1. RhIn2 in P4/mmm, on the lattice of CoIn2: MS1 density of electronic states g(E) within roughly 0.2 eV on either side of the Fermi level 0.403 states/eV per atom, mean Fermi velocity ⟨v_F⟩ 8.598 10⁵ m/s
2. tungsten mononitride in Cm, #8: DFT-r2SCAN density of electronic states g(E) within roughly 0.2 eV on either side of the Fermi level 0.113 states/eV per atom, Drude ħω_p (rms average over x, y and z) 2.346 eV, direction-averaged ρλ 43.35 10⁻¹⁶ Ω m²
3. Ba2P in I4/mmm: rMS-RPBEl density of electronic states g(E) within roughly 0.2 eV on either side of the Fermi level 0.557 states/eV per atom
4. WNi3 in Pm-3n, #223: DFT-PBEsol density of electronic states g(E) within roughly 0.2 eV on either side of the Fermi level 0.239 states/eV per atom, G_VRH 55.76 GPa, E_Hill 156.5 GPa, C11 502.7 GPa, C12 154.0 GPa, C44 19.42 GPa